Simulation summary

| formula | symmetry | case | theory | remark | net magnetization [μB/atom] | experimental value |
|---|---|---|---|---|---|---|
| CoNiO3 | R3c | - | HSE | - | 0.20 | - |
| HfVO4 (110) surface | I41md | slab thickness = 4.7 Å | GGA-PBE | - | 0.17 | - |
| CrMnTe2 (11-20) surface | R3m | slab thickness = 8.9 Å | DFT-LDA | - | 1.94 | - |
| hexagonal MnTe (11-20) surface | - | slab thickness = 8.4 Å | GGA-PBEsol | not the ground state | 2.16 | - |
| Fe2CoNi | Pmmm | - | GGA-PBEsol | - | 1.77 | - |
| Mn2FeCo5 | I4/mmm | - | GGA-PBE | - | 2.15 | - |
| FeCo2Ni3 (110) surface | P4mm | slab thickness = 5.2 Å | AM05 | - | 1.41 | - |
| MoVS3Te | Pm | sheet, 2 layers | r²SCAN | - | 0.14 | - |
| BiCrS2Br2 | Pmm2 | two-dimensional (2D) nanosheet, 1L nanosheet | rev-vdW-DF2 | - | 0.50 | - |
| NiFe | C2/m | - | GGA-PBEsol | - | 1.57 | Fe0.5Ni0.5 (alloy, Fm-3m): saturation moment per atom = 1.56 μB (single crystal, 300 K, disordered, volume magnetization) |
| MnCoSn (11-20) surface | P63/mmc | slab thickness = 4.3 Å | GGA-PBEsol | - | 1.45 | - |
| CrMn3O8 | R-3m | two-dimensional (2D) nanosheet, 2 layers thick | PBE+D3(BJ) | - | 0.92 | - |
| RhCo (100) surface | Pmmn | slab thickness = 5.2 Å | DFT-LDA | - | 1.10 | - |
| W2NbVO8 | Cmm2 | - | GGA-PBE | - | 0.13 | - |
| CoTi | Pm-3m | (110) surface, 16.6 Å film | GGA-PBE | - | 0.27 | - |
| BaEu3O4 | Pm-3m | - | GGA-PBE | - | 2.62 | - |
| MnSn2 | I4/mcm | - | DFT-LDA | - | 0.63 | - |
| CrVO4-III (110) surface | - | slab thickness = 9.2 Å | GGA-PBEsol | - | 0.50 | - |
| FeCo2 | - | film with its surfaces parallel to the (0001) planes, approximately 12 Å thick, {111} in cubic notation | GGA-PBE | - | 1.94 | - |
| TiVTe4 | P2/m | two-dimensional (2D) nanosheet, 2 layers thick | HSE | - | 0.28 | - |
| CsCl-type HfCo (110) surface | - | slab thickness = 4.4 Å | GGA-PBEsol | doubtful | 0.00 | - |
| beta-MnB (001) surface | - | slab thickness = 4.1 Å | DFT-LDA | doubtful | 0.49 | - |
| NbMnP (010) surface | Pnma | slab thickness = 3.6 Å | r²SCAN | - | 0.66 | - |
| TiBiRu2O6 | R3 | - | HSEsol | - | 0.10 | - |
| Co | Fm-3m | (110) surface, 10.0 Å film | GGA-PBE | - | 1.69 | - |
| VSnSe4 | P2/m | two-dimensional (2D) nanosheet, 2 layers thick | PBE+D3(BJ) | - | 0.15 | - |
| FeNiO2 | P4/mmm | - | GGA-PBE | - | 1.50 | - |
| CoCuAl2 | P4/mmm | (110) surface, 6.1 Å film | r²SCAN | doubtful | 0.24 | - |
| Fe2Co | - | (010) film, about 8 Å thick ({110} on the underlying cubic axes) | r²SCAN | - | 2.44 | - |
| ordered CrSe0.5Te0.5 | P4mm | two-dimensional (2D) nanosheet, 2 layers thick | rev-vdW-DF2 | doubtful | 0.16 | - |
| PdCo2 | P-3m1 | - | GGA-PBE | - | 1.26 | - |
| NiCrO4 | C2/m | sheet, 1 layer | PBE+D3(BJ) | - | 0.33 | - |